Computed values

Task: estimate the r2SCAN meta-GGA result for a (0001)-oriented surface of C2In2Ta3 (P-3m1).
Answer: work function 4.15 eV

Q: What does r2SCAN+rVV10 give for the (001) surface of La5Se4S4 (I-4)?
A: The work function is 3.79 eV.

Q: What does r2SCAN+rVV10 give for the (101) surface of Sr2HgBi (P4/mmm)?
A: The work function is 2.64 eV.

Task: estimate the r2SCAN meta-GGA result for the (110) surface of CuTiRuO6 (P42nm).
Answer: work function 6.43 eV

Q: What does r2SCAN meta-GGA give for a (115)-oriented surface of Fe3Pt5Si (P4/mmm)?
A: The work function is 5.09 eV.

Task: estimate the r2SCAN meta-GGA result for a (2-1-12)-oriented surface of Ga7Hf10 (P-31m).
Answer: work function 4.12 eV

Q: What does r2SCAN+rVV10 give for a (01-11)-oriented surface of Pt3Te7 (P-3)?
A: The work function is 4.85 eV.

Q: What does r2SCAN meta-GGA give for a (010)-oriented surface of As2Ni (Pbca) (spin-unpolarized)?
A: The work function is 4.98 eV.

Task: estimate the r2SCAN meta-GGA result for a (001)-oriented surface of Pd2Sr2Zn (Immm).
Answer: work function 2.26 eV

Task: estimate the r2SCAN meta-GGA result for a (114)-oriented surface of LiMg6Ni (I4/mmm) (spin-unpolarized).
Answer: work function 3.90 eV

Task: estimate the r2SCAN meta-GGA result for a (001)-oriented surface of Pt5SiTh (P4/mmm).
Answer: work function 5.26 eV

Task: estimate the r2SCAN meta-GGA result for a (110)-oriented surface of CGa3Ta2Zr3 (P4/mmm).
Answer: work function 4.38 eV